Calculated properties

compound & symmetry & system & functional & result \\
\hline
Fe$_{2}$PtNi & Cmmm, No. 65 & - & r²SCAN+rVV10 & net magnetization 1.7 Bohr magnetons per atom \\
ordered PbS$_{0.125}$Se$_{0.875}$ & Amm2, No. 38 & - & HSE06@PBE & calculated min. direct gap 0.687 eV \\
Co$_{2}$Ni$_{3}$Si$_{10}$ & Immm, No. 71 & -3% axial strain in the [100] direction & PBEsol & calculated E$_{gap}$ 0.0 eV \\
InScZnO$_{4}$ & R3m, No. 160 & (0001) in-plane biaxial strain of +1% & LDA & a 3.404 Å; c 25.87 Å; crystal density 5.547 g/cc; average nearest-neighbor distance 2.016 Å; shortest Sc–neighbor distance in the first coordination shell 1.966 Å; longest Sc–X distance (X = first-shell neighbor) 2.108 Å \\